- hydroxylated monoclinic HfO2(-111), with 2.3 terminal OH and 2.3 bridging OH per nm², C atom (bonded to 2 C and 2 Co) of intact adsorbed dicobalt hexacarbonyl tert-butylacetylene, coverage 0.76 per nm²: r2SCAN ΔSCF on r2SCAN+rVV10 geometries (remark: not checked against measurements; less sure, as electrons probably drifted into a level that the hole pulls down) core-level C 1s binding-energy shift (relative to C bonded to 2 C and 2 Co in gaseous CCTBA) -0.16 eV, final-state (screening) part of the C 1s shift (relative to C bonded to 2 C and 2 Co in gaseous CCTBA) -0.87 eV
- low-cristobalite SiO$_2$ (101) facet carrying trimethylsilyloxy groups at 2.4/nm² and OH at 2.4/nm², C atom (in C2H2; bonded to H and C, and to Si of the surface) of reacted C2H2 (turned into C3H5 (with CH3 from the slab, on Si)), coverage = 0.61/nm2: HSE06 ΔSCF on r2SCAN+rVV10 geometries (remark: not checked against measurements; one of several forms of this termination; other products may be lower) C 1s core-electron binding energy shift (ΔCEBE) from the C with bonded neighbours H and C in C$_2$H$_2$ vapour -2.99 eV
- hydroxylated α-Al2O3(0001), with 15.3 bridging OH per nm², C atom (in a molecule with no bond to the surface; bonded to 3 H and Si; one of 3 alike) of intact adsorbed SiMe3(OMe), coverage 0.73 per nm²: HSE06 ΔSCF on r2SCAN+rVV10 geometries (remark: not checked against measurements) ΔE$_b$ C 1s relative to C bonded to 3 H and Si in (CH3)3SiOCH3 vapor -0.80 eV